* InSiTe<sub>3</sub> (R-3, no. 148): r²SCAN+rVV10 formation energy -0.30 eV/atom
* LiTiSe<sub>2</sub> (P-3m1, no. 164): DFT-LDA formation energy -1.30 eV/atom
* Mo<sub>4</sub>O<sub>11</sub> (Pmc2<sub>1</sub>, no. 26): r²SCAN+U formation energy -1.93 eV/atom [experiment: Mo4O11 (phase not stated): formation enthalpy -2807 kJ/mol]
* NaIn(CO<sub>3</sub>)<sub>2</sub> (R-3, no. 148): r2SCAN meta-GGA formation energy -1.74 eV/atom
* LuCuO<sub>3</sub> (Pnma, no. 62): r²SCAN+U+rVV10 formation energy -2.27 eV/atom
* NiHfF<sub>6</sub> (R-3, no. 148): r²SCAN+U formation energy -3.41 eV/atom
* Ba<sub>2</sub>Ag<sub>5</sub>Hg (Cmcm, no. 63): r²SCAN+rVV10 formation energy -0.24 eV/atom
* Ba<sub>4</sub>Ta<sub>2</sub>O<sub>9</sub> (C2/c, no. 15): HSE06 hybrid DFT formation energy -3.03 eV/atom